formula, space group, case, method, remark, result, experiment
tetragonal perovskite SrRuO3, I4/mcm, -, RPBE, -, mean density of states in a window of roughly ±0.2 eV centred on EF 0.425 states/eV per atom; near-EF spin polarization -37.90 %; maximum spin magnetic moment on a single atom 1.309 Bohr magnetons, "SrRuO3 (perovskite, Pnma): ordered moment 1.4 μB (for Ru, neutron diffraction)"
bct In, -, -, WC+SOC, -, mean density of states in a window of roughly ±0.2 eV centred on EF 0.429 states/eV per atom; mean carrier speed at the Fermi energy 15.37 10⁵ m/s, -
SnSb (tin antimonide), P6/mmm, 1.5 GPa, DFT-PBEsol, -, mean density of states in a window of roughly ±0.2 eV centred on EF 0.497 states/eV per atom; mean carrier speed at the Fermi energy 13.81 10⁵ m/s, -
HfVO4 (hafnium vanadium oxide), P4/mmm, 12 GPa, revPBE, -, mean density of states in a window of roughly ±0.2 eV centred on EF 0.293 states/eV per atom; near-EF spin polarization 100 %; maximum spin magnetic moment on a single atom 1.050 Bohr magnetons, -
HgPbF6 (mercury lead fluoride), P4/mmm, -, LDA+U, -, mean density of states in a window of roughly ±0.2 eV centred on EF 0.132 states/eV per atom, -
TiVI6, P-31m, +1% uniaxial strain along [0001], DFT (LDA), -, mean density of states in a window of roughly ±0.2 eV centred on EF 0.733 states/eV per atom; near-EF spin polarization 65.60 %; maximum spin magnetic moment on a single atom 2.013 Bohr magnetons, -
ScNbMo2Fe2 intermetallic, Imm2, -, PW91, -, mean density of states in a window of roughly ±0.2 eV centred on EF 1.097 states/eV per atom, -
Bi2RuFeO6, Pmm2, "+1% biaxial strain in the (100) plane, other dimensions held", rev-vdW-DF2, doubtful, mean density of states in a window of roughly ±0.2 eV centred on EF 0.383 states/eV per atom; near-EF spin polarization -61.97 %; maximum spin magnetic moment on a single atom 3.523 Bohr magnetons; strain energy 1.116 meV atom⁻¹; mean in-plane stress (negative in compression) 1.705 GPa, -
CrW3CN3, P3m1, -, WC, -, mean density of states in a window of roughly ±0.2 eV centred on EF 0.470 states/eV per atom, -
In2GaSbAs4, I-4, in the unit cell of In2GaAlAs4, DFT-PBEsol, -, mean density of states in a window of roughly ±0.2 eV centred on EF 0.338 states/eV per atom, -
ordered Ta0.2Nb0.8N, P-6m2, -, DFT-PBE, -, mean density of states in a window of roughly ±0.2 eV centred on EF 0.102 states/eV per atom, -
CoPt3Si4, Pm, -, DFT (r2SCAN), -, mean density of states in a window of roughly ±0.2 eV centred on EF 0.255 states/eV per atom, -
Rh2NiCu2Al5 intermetallic, C2/m, +1.6% uniaxial strain parallel to [010], DFT-PBEsol, -, mean density of states in a window of roughly ±0.2 eV centred on EF 0.315 states/eV per atom; strain energy 2.353 meV atom⁻¹; uniaxial stress σ (positive in tension) 3.467 GPa, -
GeSe, P63/mmc, -, LDA+SOC, -, mean density of states in a window of roughly ±0.2 eV centred on EF 0.149 states/eV per atom, -
Ag2MnSiO4, P-3m1, "biaxial ε∥ = +4.5%, (0001) plane", PBE+D3(BJ), -, mean density of states in a window of roughly ±0.2 eV centred on EF 0.244 states/eV per atom; near-EF spin polarization -62.39 %; maximum spin magnetic moment on a single atom 2.658 Bohr magnetons; mean in-plane stress (negative in compression) 13.37 GPa, -
HfCoGa5 intermetallic, P4/mmm, +1% biaxial (001) strain at constant perpendicular cell length, DFT-PBE, -, mean density of states in a window of roughly ±0.2 eV centred on EF 0.383 states/eV per atom; strain energy 2.339 meV atom⁻¹; mean in-plane stress (negative in compression) 2.326 GPa, -